Computed values

PBEsol predicts that the band of the O-H stretch of hydrogen-bonded OH bonded to two Al (2 modes per cell) at the reacting site before the step O-H* + Ru(EtCp)2 → O-Ru(EtCp)* + EtCpH on hydroxyl-covered (0001) face of alpha-Al₂O₃ with 15.3 bridged OH groups/nm² (1.4 nm² supercell) (remark: such values missed their lab check in r2SCAN+rVV10) has an intensity-weighted ⟨ν̃_harm⟩ of 3402 cm^-1.
RPBE at r2SCAN's lattice predicts that B on Ga's site next to Be on Ga's site in wurtzite GaN [P63mc] (charge 0, Cs symmetry, local vibrational mode: the 3rd highest of 11) (remark: may lie within the host's longitudinal optical band) has a harmonic wavenumber of 786 cm^-1.
PBEsol predicts that the band of the Mo-C stretch of CH2 bonded to C and Mo (one mode per cell) at the reacting site after the step O-MoCl4* + AlEt3 → O-MoEtCl3* + AlEt2Cl (earlier: MoCl5 binds at O-H and loses Cl as HCl) on Q³ α-cristobalite SiO₂(101) surface (4.9 SiOH nm⁻²) (1.6 nm² supercell) (remark: such values missed their lab check in r2SCAN+rVV10; another conformer than in r2SCAN+rVV10; the product may have lower forms) has a harmonic wavenumber of 505 cm^-1.
PBEsol gives the band of the scissor of NH2 bonded to Si (one mode per cell) at the reacting site before the step N-H* + N-HfCl3* → (N)2HfCl2* + HCl (earlier: HfCl4 binds at N-H and loses Cl as HCl) on β-Si3N4(0001) with 6.0 NH2 and 6.0 NH per nm² (1.5 nm² cell) (remark: such values missed their lab check in r2SCAN+rVV10) a harmonic wavenumber of 1475 cm^-1.
rev-vdW-DF2 predicts that the band of the bend of SiH bonded to three Si (2 modes per cell) at the reacting site after the step Ge2H6(g) → Ge2H5* + H* (at the two atoms of one dimer (bare Si and bare Si)) on (001) face of silicon (2×1 structure, rest of the surface covered with H) (2.4 nm² supercell) (remark: the product may have lower forms) has an intensity-weighted ⟨ν̃_harm⟩ of 594 cm^-1.
RPBE at r2SCAN's lattice predicts that B on Si's site next to a vacancy of O in HfSiO4 [I41/amd] (charge +1, Cs symmetry, local vibrational mode: the highest of 3) (remark: its lab check passed, but had no case like this) has a harmonic wavenumber of 1241 cm^-1.
r2SCAN+rVV10 predicts that the band of the O-H stretch of OH bonded to two Hf (one mode per cell) at the reacting site before the step O-H* + O-HfCl3* → (O)2HfCl2* + HCl (earlier: HfCl4 binds at O-H and loses Cl as HCl; one surface proton had also moved) on OH-terminated monoclinic HfO₂(001) (7.6 bridging OH nm⁻²) (1.1 nm² supercell) (remark: such values missed their lab check in r2SCAN+rVV10) has a harmonic wavenumber of 3823 cm^-1, an anharmonic wavenumber estimated from a Morse potential of 3636 cm^-1 and a harmonic frequency with H replaced by D of 2784 cm^-1.
r2SCAN predicts that an Al–H defect pair (Al_Zn–Hᵢ) in sphalerite ZnSe (charge 0, C3v symmetry, local vibrational mode: the 2nd highest of 3, a bend or wag of H across its bond to Al, 2-fold degenerate) has a harmonic wavenumber of 818 cm^-1, a vibrational wavenumber in the harmonic approximation using a cell with 64 sites and a single k point of 820 cm^-1 and a harmonic frequency with the defect's H replaced by D of 583 cm^-1.
r2SCAN+rVV10 gives the band of the rock of CH3 bonded to Al (2 modes per cell) at the reacting site after the step O-H* + O-AlMe2* → (O)2AlMe* + CH4 (earlier: AlMe3 monomer binds at O-H and loses Me as CH4) on amorphous InGaZnO₄ with a surface OH density of 6.9 nm⁻² (1.2 nm² supercell) (remark: such values missed their lab check in r2SCAN+rVV10; one small patch, and a learned potential made the glass; noisy force constants; the product may have lower forms) an intensity-weighted ⟨ν̃_harm⟩ of 683 cm^-1.
rev-vdW-DF2 predicts that the band of the twist of NH2 bonded to two Ru (one mode per cell) at the reacting site before the step NH2* → NH* + H* (earlier: NH2 is adsorbed alone) on clean Ru(0001) (1.0 nm² supercell) (remark: such values missed their lab check in r2SCAN+rVV10) has a harmonic wavenumber of 609 cm^-1.